Calculated properties

When B at the (10-11)[1-210] symmetric tilt grain boundary in hcp Ru (interstitial, 1.52 solute atoms per nm²) is calculated with r²SCAN, the shortest boron-ruthenium distance is 2.02 Å, the net Bader charge of the B solute atom is -0.08 e and the grain boundary expansion relative to the clean boundary, measured along the boundary normal is 0.07 Å.